{"formula": "SrCo2Ga2", "sg": "#139", "xc": "DFT (PBEsol)", "second-order elastic constant C33 [GPa]": 84.22, "second-order elastic constant C44 [GPa]": 37.50, "polycrystalline Poisson's ratio ν (Hill average)": 0.274, "longitudinal sound velocity v_l (polycrystalline) [km s⁻¹]": 4.309, "shear sound speed (polycrystalline) [km s⁻¹]": 2.406, "Debye characteristic temperature from elastic data [K]": 308.1}
{"formula": "Pd8Ga", "sg": "#139", "xc": "PBEsol+DMFT", "largest long-lived d-shell local moment in the paramagnetic state [μB]": 0.080, "largest equal-time local magnetic moment of any d shell [μB]": 0.710, "m*/m_band": 1.159}
{"formula": "NaInSiF6", "sg": "P312", "xc": "DFT (PBEsol)", "second-order elastic constant C13 [GPa]": 17.54, "second-order elastic constant C33 [GPa]": 29.86, "second-order elastic constant C44 [GPa]": 8.73, "polycrystalline Poisson's ratio ν (Hill average)": 0.367, "longitudinal sound velocity v_l (polycrystalline) [km s⁻¹]": 3.409, "shear sound speed (polycrystalline) [km s⁻¹]": 1.561}
{"formula": "NiCoS2", "sg": "#115", "case": "+0.5% axial strain in the [100] direction", "xc": "optB88-vdW", "net magnetic moment μ [μB/atom]": 0.0}
{"formula": "NaMg2InSe3S", "sg": "Cm", "xc": "PBEsol+SOC", "remark": "doubtful: it includes the strain energy of another functional's geometry", "ΔH_mix relative to NaMg2InSe4 (I-42m) and NaMg2InS4 (I-42m) [meV atom⁻¹]": 1.553}
{"formula": "CsK3Au2Bi2", "sg": "Pm", "xc": "AM05", "V/N [Å^3/atom]": 38}
{"formula": "MgMoN2", "sg": "#194", "xc": "WC", "computed energy gap [eV]": 0.8}
{"formula": "Mg2HgZn3Se6", "sg": "#156", "xc": "r2SCAN meta-GGA", "V/N [Å^3/atom]": 25}
{"formula": "ZnAl2TiO6", "sg": "#146", "xc": "r²SCAN+D3(BJ)", "hole effective mass (harmonic mean over directions) [m₀]": 1.559, "ω_max(Γ) of the simulation cell [1/cm]": 730.5}
{"formula": "Rb3HCl2", "sg": "#164", "xc": "PET-MAD-S 1.6+D3(BJ) (machine-learned potential)", "B_0 [GPa]": 15}
{"formula": "Ba4Hf3O10", "sg": "#139", "case": "at 4 GPa", "xc": "r²SCAN+D3(BJ)", "V/N [Å^3/atom]": 15}
{"formula": "NiCu4", "sg": "I4/m", "case": "-1.2% biaxial strain in the (001) plane", "xc": "r2SCAN meta-GGA", "perpendicular strain ε_⊥ along the (001) normal [%]": 1.681}